DFT results

DFT-r2SCAN predicts that Mg3Te5Zn2 (I-4m2) has a static permittivity of 8.6.
rev-vdW-DF2 gives RbAgCaH4 (I4mm) a hole mass (harmonic mean over directions) of 1.089 m_e.
r²SCAN+D3(BJ) predicts that CdHgO2 (Pmmn) has a computed band gap of 0.00 eV.
PET-OMAD-S (machine-learned potential) predicts that Au2CdSiTe4 (I-42m) has a lowest optical phonon at the zone centre (negative if imaginary) of 11.07 cm⁻¹.
DFT-HSE06 predicts that SnGe5Si2 (I-4) has a computed band gap of 0.77 eV.
DFT (LDA) gives AgAuZr2 (P4/mmm) a computed band gap of 0.00 eV.
MS2 gives AlB2-type B2Mn (-0.75% uniaxial strain along [1-100]) a computed band gap of 0.00 eV. In the lab, unstrained B2Mn (P6/mmm) shows a band gap of 0 eV (a metal, no gap).
DFT (LDA) gives CuLaLu2 (P4mm) an elastic Debye temperature of 187.2 K.
rVV10 predicts that Sn3S2Se4 (P3m1) has an elastic constant C13 of 19.40 GPa, an elastic constant C33 of 32.81 GPa, an elastic constant C44 of 9.26 GPa and a Poisson's ratio (Hill average) of 0.283.
DFT-HSE06 gives diamond-cubic Ge (Fd-3m) a computed band gap of 0.87 eV.
DFT-PBEsol predicts that Al4AsSb3 (P-4m2) (-1% uniaxial strain along [100]) has a lowest optical phonon at the zone centre (negative if imaginary) of 54.29 cm⁻¹, a mean lattice thermal conductivity at 300 K of 26.20 W/(m K), a lattice thermal conductivity across the c axis at 300 K of 27.97 W/(m K), a lattice thermal conductivity along the c axis at 300 K of 22.67 W/(m K) and a mean lattice thermal conductivity at 300 K with a single isotope of each element of 26.61 W/(m K).
MN12-SX predicts that CdO3Sr2 (Immm) (on the lattice of Ca2CdO3) has a computed smallest direct gap of 4.391 eV.